IrPS (P213, cubic) was studied in r2SCAN, where its rms vibrational amplitude of iridium along a single axis at T = 0 K equals 0.024 Å, its rms vibrational amplitude of phosphorus along a single axis at T = 0 K equals 0.039 Å and its rms vibrational amplitude of sulfur along a single axis at T = 0 K equals 0.040 Å.
actinium (Ac) (Fm-3m, cubic) was studied in r2SCAN, where its rms vibrational amplitude of actinium along a single axis at T = 0 K equals 0.042 Å.
Within r2SCAN+U, 8H hexagonal perovskite Ba2CrTaO6 is found to have an rms vibrational amplitude of barium along a single axis at T = 0 K of 0.035 Å, an rms vibrational amplitude of chromium along a single axis at T = 0 K of 0.036 Å, an rms vibrational amplitude of tantalum along a single axis at T = 0 K of 0.025 Å and an rms vibrational amplitude of oxygen along a single axis at T = 0 K of 0.056 Å.
Ba6Zn6ZrS14 (I4/mcm, tetragonal) was studied in r2SCAN+rVV10, where its rms vibrational amplitude of barium along a single axis at T = 0 K equals 0.042 Å, its rms vibrational amplitude of zinc along a single axis at T = 0 K equals 0.047 Å, its rms vibrational amplitude of zirconium along a single axis at T = 0 K equals 0.039 Å and its rms vibrational amplitude of sulfur along a single axis at T = 0 K equals 0.055 Å.
Within r2SCAN+rVV10, Y2C electride (R-3m) is found to have an rms vibrational amplitude of yttrium along a single axis at T = 0 K of 0.038 Å and an rms vibrational amplitude of carbon along a single axis at T = 0 K of 0.062 Å.
Within r2SCAN, SrAu2O4 (I41/a, tetragonal) is found to have an rms vibrational amplitude of strontium along a single axis at T = 0 K of 0.040 Å, an rms vibrational amplitude of gold along a single axis at T = 0 K of 0.028 Å and an rms vibrational amplitude of oxygen along a single axis at T = 0 K of 0.054 Å.
Within r2SCAN, BaLa(BO3)2 (C2/c, monoclinic) is found to have an rms vibrational amplitude of barium along a single axis at T = 0 K of 0.043 Å, an rms vibrational amplitude of lanthanum along a single axis at T = 0 K of 0.039 Å, an rms vibrational amplitude of boron along a single axis at T = 0 K of 0.058 Å and an rms vibrational amplitude of oxygen along a single axis at T = 0 K of 0.068 Å.
Within r2SCAN, SrCuSeF (P4/nmm) is found to have an rms vibrational amplitude of strontium along a single axis at T = 0 K of 0.042 Å, an rms vibrational amplitude of copper along a single axis at T = 0 K of 0.061 Å, an rms vibrational amplitude of selenium along a single axis at T = 0 K of 0.044 Å and an rms vibrational amplitude of fluorine along a single axis at T = 0 K of 0.062 Å.
Within r2SCAN+rVV10, MgZrCl6 (P-31c, trigonal) is found to have an rms vibrational amplitude of magnesium along a single axis at T = 0 K of 0.064 Å, an rms vibrational amplitude of zirconium along a single axis at T = 0 K of 0.044 Å and an rms vibrational amplitude of chlorine along a single axis at T = 0 K of 0.062 Å.
Within r2SCAN, gadolinium orthoniobate (GdNbO4) (P2/c, monoclinic) is found to have an rms vibrational amplitude of gadolinium along a single axis at T = 0 K of 0.030 Å, an rms vibrational amplitude of niobium along a single axis at T = 0 K of 0.032 Å and an rms vibrational amplitude of oxygen along a single axis at T = 0 K of 0.055 Å.
Within r2SCAN, CaLu2O4 (Fd-3m, cubic) is found to have an rms vibrational amplitude of calcium along a single axis at T = 0 K of 0.046 Å, an rms vibrational amplitude of lutetium along a single axis at T = 0 K of 0.030 Å and an rms vibrational amplitude of oxygen along a single axis at T = 0 K of 0.054 Å.
TiNb(PO4)3 (R3c) was studied in r2SCAN, where its rms vibrational amplitude of titanium along a single axis at T = 0 K equals 0.039 Å, its rms vibrational amplitude of niobium along a single axis at T = 0 K equals 0.032 Å, its rms vibrational amplitude of phosphorus along a single axis at T = 0 K equals 0.040 Å and its rms vibrational amplitude of oxygen along a single axis at T = 0 K equals 0.063 Å.
lithium cesium chromate (CsLiCrO4) (P21/c, monoclinic) was studied in r2SCAN, where its rms vibrational amplitude of cesium along a single axis at T = 0 K equals 0.051 Å, its rms vibrational amplitude of lithium along a single axis at T = 0 K equals 0.084 Å, its rms vibrational amplitude of chromium along a single axis at T = 0 K equals 0.046 Å and its rms vibrational amplitude of oxygen along a single axis at T = 0 K equals 0.075 Å.
AlVMoO6 (P42nm, tetragonal) was studied in r2SCAN+U, where its rms vibrational amplitude of aluminum along a single axis at T = 0 K equals 0.044 Å, its rms vibrational amplitude of vanadium along a single axis at T = 0 K equals 0.040 Å, its rms vibrational amplitude of molybdenum along a single axis at T = 0 K equals 0.033 Å and its rms vibrational amplitude of oxygen along a single axis at T = 0 K equals 0.052 Å.
SrCa2S3 (Immm) was studied in r2SCAN, where its rms vibrational amplitude of strontium along a single axis at T = 0 K equals 0.041 Å, its rms vibrational amplitude of calcium along a single axis at T = 0 K equals 0.051 Å and its rms vibrational amplitude of sulfur along a single axis at T = 0 K equals 0.053 Å.
CaPtSbO6 (P-31c, trigonal) was studied in r2SCAN, where its rms vibrational amplitude of calcium along a single axis at T = 0 K equals 0.049 Å, its rms vibrational amplitude of platinum along a single axis at T = 0 K equals 0.027 Å, its rms vibrational amplitude of antimony along a single axis at T = 0 K equals 0.032 Å and its rms vibrational amplitude of oxygen along a single axis at T = 0 K equals 0.056 Å.
Within r2SCAN, Co2FeAl (P4/mmm, tetragonal) is found to have an rms vibrational amplitude of cobalt along a single axis at T = 0 K of 0.037 Å, an rms vibrational amplitude of iron along a single axis at T = 0 K of 0.037 Å and an rms vibrational amplitude of aluminum along a single axis at T = 0 K of 0.046 Å.
LuGG garnet was studied in r2SCAN, where its rms vibrational amplitude of lutetium along a single axis at T = 0 K equals 0.030 Å, its rms vibrational amplitude of gallium along a single axis at T = 0 K equals 0.035 Å and its rms vibrational amplitude of oxygen along a single axis at T = 0 K equals 0.052 Å.
orthorhombic Pd2Sn was studied in r2SCAN, where its rms vibrational amplitude of palladium along a single axis at T = 0 K equals 0.041 Å and its rms vibrational amplitude of tin along a single axis at T = 0 K equals 0.038 Å.
K2MgRuH6 (P-3m1) was studied in r2SCAN, where its rms vibrational amplitude of potassium along a single axis at T = 0 K equals 0.067 Å, its rms vibrational amplitude of magnesium along a single axis at T = 0 K equals 0.060 Å, its rms vibrational amplitude of ruthenium along a single axis at T = 0 K equals 0.041 Å and its rms vibrational amplitude of hydrogen along a single axis at T = 0 K equals 0.147 Å.
Ca2OsO6 (P42/mnm, tetragonal) was studied in r2SCAN, where its rms vibrational amplitude of calcium along a single axis at T = 0 K equals 0.049 Å, its rms vibrational amplitude of osmium along a single axis at T = 0 K equals 0.028 Å and its rms vibrational amplitude of oxygen along a single axis at T = 0 K equals 0.061 Å.
Within r2SCAN+rVV10, Ca4Se3S (P2/c, monoclinic) is found to have an rms vibrational amplitude of calcium along a single axis at T = 0 K of 0.051 Å, an rms vibrational amplitude of selenium along a single axis at T = 0 K of 0.042 Å and an rms vibrational amplitude of sulfur along a single axis at T = 0 K of 0.053 Å.
MgZnGeO4 (P4122, tetragonal) was studied in r2SCAN, where its rms vibrational amplitude of magnesium along a single axis at T = 0 K equals 0.048 Å, its rms vibrational amplitude of zinc along a single axis at T = 0 K equals 0.040 Å, its rms vibrational amplitude of germanium along a single axis at T = 0 K equals 0.033 Å and its rms vibrational amplitude of oxygen along a single axis at T = 0 K equals 0.052 Å.
Within r2SCAN, LaP5 (P21/m) is found to have an rms vibrational amplitude of lanthanum along a single axis at T = 0 K of 0.039 Å and an rms vibrational amplitude of phosphorus along a single axis at T = 0 K of 0.052 Å.